Task: estimate the PET-MAD-S 1.6 (machine-learned potential) result for PdKCsCl<sub>4</sub> (space group Pmmm, orthorhombic) (-3% biaxial strain in the (001) plane).
Answer: E(ε) − E(0) 5.842 meV/atom and direction-averaged in-plane stress σ<sub>ip</sub> (positive for tension) -0.990 GPa

Q: What does evGW@r²SCAN give for hafnium silicate (space group P-42<sub>1</sub>m, tetragonal)?
A: The calculated minimum direct band gap is 5.813 eV.

Task: estimate the r2SCAN result for silicon carbide (space group Ama2, orthorhombic).
Answer: unit-cell parameter a 2.986 angstrom, lattice parameter b 9.048 angstrom, unit cell dimension c 6.649 angstrom, theoretical density 2.965 g/cm3, average distance from each atom to its closest neighbor 1.740 angstrom and average nearest-neighbor distance for silicon atoms 1.869 angstrom
Experiment gives SiC (phase not stated) a density of 3200 kg/m³ (filament).

Task: estimate the PET-OMAD-S (machine-learned potential) result for CsK3Cl4 (space group Cmmm) (+1.5% biaxial strain in the (010) plane) (remark: without LO-TO splitting).
Answer: highest optical phonon frequency at Γ 152 cm^-1

Task: estimate the r2SCAN result for Al<sub>6</sub>Pt<sub>4</sub>RhCo (space group I4/mmm, tetragonal) (remark: without LO-TO splitting).
Answer: highest optical phonon frequency at Γ 360 cm^-1

Task: estimate the PBEsol result for ordered AuBr<sub>0.25</sub>Cl<sub>0.75</sub> (space group Amm2, orthorhombic).
Answer: volume 27.5 Å³ per atom

Q: What does r2SCAN give for Al<sub>3</sub>InP<sub>3</sub>As (space group Pmm2, orthorhombic)?
A: The transverse elastic wave velocity in the polycrystal is 3.655 km s⁻¹ and the Debye temperature from elastic constants is 430.2 K.

Task: estimate the PET-MAD-S 1.6 (machine-learned potential) result for YCaSeS (space group R3m, rhombohedral).
Answer: lowest optical phonon frequency at Γ (imaginary shown as negative) 146.3 cm^-1